First-principles data

Calculations on a Cl atom (in CH3Cl2HfO; bonded to Hf; Cl-Hf 2.34 Å) of the adsorbed product of the step O-HfCl3* + MeOH → O-HfCl2(OMe)* + HCl (earlier: HfCl4 binds at O-H and loses Cl as HCl) on α-cristobalite SiO2(101) surface with 4.9 single silanol groups per nm² (areal coverage of 0.61 per square nanometer) with HSE06 ΔSCF on r2SCAN+rVV10 geometries (remark: not checked against measurements; the product may have lower forms) yield a Cl 2p3/2 BE shift (reference: Cl attached to Hf in HfCl4 vapor) of -1.69 eV.